Simulation summary

Task: estimate the r2SCAN result for CsTi2OTe2 (space group P4/mmm).
Answer: density ρ 5.37 g/cm3, E<sub>hull</sub> (compound itself excluded from the hull) -16 meV atom⁻¹, E<sub>coh</sub> 4.60 eV atom⁻¹ and total density of states (TDOS) at E<sub>F</sub> 0.31 per eV per atom

Q: What does r2SCAN+rVV10 give for CoHMn<sub>2</sub>O<sub>6</sub> (space group #4)?
A: The atomic volume is 8 Å³/atom.

Task: estimate the r2SCAN result for Na4CoS4 (space group P-42_1c, #114).
Answer: atomic volume 22 Å³/atom

Q: What does r2SCAN+rVV10 give for As<sub>5</sub>BiGe<sub>2</sub>Si<sub>2</sub> (space group #164)?
A: The formation energy per atom is 0.0 eV atom⁻¹.

Q: What does r2SCAN+U fit to orders, Monte Carlo give for cubic perovskite potassium manganese fluoride?
A: The T_N (fit to magnetic configurations) is 88 K.
When it is measured, the Néel temperature is 88.5 K.

Q: What does r2SCAN give for KCr5Te8 (space group C2/m)?
A: The atomic volume is 28 Å³/atom.

Q: What does r2SCAN+U give for Li<sub>2</sub>O<sub>6</sub>OsV (space group #146)?
A: The calculated band gap E<sub>g</sub> is 0.6 eV.

Q: What does r2SCAN give for Cu<sub>2</sub>Mn<sub>2</sub>OTe<sub>2</sub> (space group #139)?
A: The density ρ is 6.58 g/cm3 and the E<sub>coh</sub> is 3.71 eV atom⁻¹.

Q: What does r2SCAN+rVV10 give for Sc2BeC2 (space group I4/mmm)?
A: The total magnetic moment per atom is 0.0 μB per atom.

Q: What does r2SCAN give for Be<sub>5</sub>SnTa<sub>3</sub> (space group #160)?
A: The density ρ is 10.15 g/cm3, the E<sub>hull</sub> (compound itself excluded from the hull) is 51 meV atom⁻¹, the E<sub>coh</sub> is 5.29 eV atom⁻¹ and the total density of states (TDOS) at E<sub>F</sub> is 0.34 per eV per atom.

Q: What does r2SCAN give for gamma titanium aluminide?
A: The shear elastic modulus is 79 GPa and the modulus of elasticity is 194 GPa.
In experiments on TiAl (L1_0 (gamma), P4/mmm), the Young's modulus is 176.9 GPa (polycrystal, 298 K, single-phase, composition off-stoichiometric, as extruded, tensile test). In experiments on TiAl (γ, P4/mmm), the shear modulus is 75.7 GPa (298 K).

Task: estimate the r2SCAN result for RbPbBiFe2S6 (space group C2/m).
Answer: atomic volume 24 Å³/atom